Si on Ti's site in a stack of amorphous HfO2 between TiN(001) electrodes, at interface 1, in the electrode monolayer next to the oxide, with 5 N–defect and 1 O–defect bonds, 8.6×10¹³ cm⁻² by LAK (remark: one site in one model; not checked against measurements) => defect formation energy at the electrode's Fermi energy, with chemical potentials taken from Si and hcp Ti 3.93 eV